Al3AsSb2 in P3m1, -1.6% biaxial strain in the (0001) plane / MS0 / energy relative to the unstrained cell: 6.155 meV/atom / mean in-plane stress, positive in tension: -2.284 GPa